formula  symmetry  system  theory  remark  effective activation energy for Mo interstitial-mediated diffusion in the basal plane at 300 °C (formation + migration) [eV]  effective activation energy for Si interstitial-mediated diffusion in the basal plane at 300 °C (formation + migration) [eV]
Mo5Si3  I4/mcm, No. 140  0.2 at.% excess Si  PBEsol + dilute-defect thermodynamics  the same calculation in r2SCAN missed its lab check on diffusion in compounds  7.35  5.22